At the r2SCAN level, AgScSnS3 (Cmcm) shows an elastic stiffness constant C11 of 89.1 GPa, an elastic stiffness constant C12 of 22.3 GPa, an elastic stiffness constant C13 of 32.7 GPa, an elastic stiffness constant C22 of 43.0 GPa, an elastic stiffness constant C23 of 36.7 GPa and an elastic stiffness constant C33 of 165 GPa.